Task: estimate the r²SCAN result for AlLa2Pt3Sn4 (P-4m2, No. 115).
Answer: ratio of absorption cross-section to particle volume for a small sphere suspended in water at wavelengths of 400 to 700 nm 15 μm²/μm³ and ratio of absorption cross-section to particle volume for a small sphere suspended in water at wavelengths of 700 to 1350 nm 6.9 μm²/μm³

Task: estimate the r²SCAN result for B2CuNb2Ru5 (P4/mbm, No. 127).
Answer: ratio of absorption cross-section to particle volume for a small sphere suspended in water at wavelengths of 400 to 700 nm 8.5 μm²/μm³ and ratio of absorption cross-section to particle volume for a small sphere suspended in water at wavelengths of 700 to 1350 nm 3.3 μm²/μm³

Q: What does r²SCAN give for Hf2ZnB2 (Cmmm)?
A: The ratio of absorption cross-section to particle volume for a small sphere suspended in water at wavelengths of 400 to 700 nm is 12 μm²/μm³ and the ratio of absorption cross-section to particle volume for a small sphere suspended in water at wavelengths of 700 to 1350 nm is 5.7 μm²/μm³.

Q: What does r2SCAN+rVV10 give for SbSn3Te2 (I4mm, No. 107)?
A: The ratio of absorption cross-section to particle volume for a small sphere suspended in water at wavelengths of 400 to 700 nm is 8.7 μm²/μm³ and the ratio of absorption cross-section to particle volume for a small sphere suspended in water at wavelengths of 700 to 1350 nm is 1.9 μm²/μm³.